Calculated properties

## Zn3As2O8 (space group #2)
SCAN+rVV10 results
direction-averaged hole mass m_h (harmonic mean): 1.685 m_e

## Fe8Si7Ge (space group #146)
DFT (r2SCAN) results
direction-averaged hole mass m_h (harmonic mean): 3.603 m_e
FeSi–FeGe mixing energy (P213 endmembers as reference): 22.62 meV/atom

## MgBeGe2P3Sb (space group #1)
r²SCAN-L results
direction-averaged hole mass m_h (harmonic mean): 0.276 m_e

## BaSn2Te3 (space group #2)
DFT (PBEsol) results
direction-averaged hole mass m_h (harmonic mean): 0.161 m_e

## GaAlSe3 (space group #12), 2D sheet, number of layers: 1
GAM results
direction-averaged hole mass m_h (harmonic mean): 3.026 m_e

## ScIn2AlN4 (space group #6)
DFT (PBEsol) results
direction-averaged hole mass m_h (harmonic mean): 0.476 m_e
Voigt–Reuss–Hill shear modulus: 58.27 GPa
Hill-averaged Young's modulus: 154.9 GPa
Hill-averaged Poisson ratio: 0.329
longitudinal sound velocity v_l (polycrystalline): 6.516 km/s
polycrystalline shear wave velocity: 3.290 km/s

## Au2SiO3 (space group #9)
DFT (PBEsol) results
remark: doubtful
direction-averaged hole mass m_h (harmonic mean): 1.454 m_e

## BiSF (space group #62)
HISS+SOC results
remark: doubtful
direction-averaged hole mass m_h (harmonic mean): 0.628 m_e

## YMn3Ga4O12 (space group Im-3)
DFT (r2SCAN) results
remark: not the ground state
direction-averaged hole mass m_h (harmonic mean): 3.716 m_e
Voigt–Reuss–Hill shear modulus: 109.3 GPa
Hill-averaged Young's modulus: 281.4 GPa
elastic stiffness constant C11: 356.0 GPa
elastic stiffness constant C12: 153.2 GPa
elastic stiffness constant C44: 114.9 GPa

## CuCdHgAlS4 (space group I-4)
TASK results
direction-averaged hole mass m_h (harmonic mean): 0.784 m_e

## Mg2CdSe3 (space group #9)
DFT (r2SCAN) results
direction-averaged hole mass m_h (harmonic mean): 0.483 m_e

## Pb4SnS3Se2 (space group #8)
r²SCAN+rVV10 results
remark: doubtful
direction-averaged hole mass m_h (harmonic mean): 0.186 m_e

## Bi2Sb4STe8 (space group Cm)
r²SCAN+D3(BJ) results
direction-averaged hole mass m_h (harmonic mean): 0.140 m_e

## Mg2Hg2SeTe3 (space group #6)
hybrid DFT (HSE06) results
direction-averaged hole mass m_h (harmonic mean): 0.341 m_e

## Bi2S2Se (space group R-3m)
N12-SX results
remark: doubtful
direction-averaged hole mass m_h (harmonic mean): 0.627 m_e

## ZrSHCl (space group #160)
GLLB-SC results
direction-averaged hole mass m_h (harmonic mean): 0.907 m_e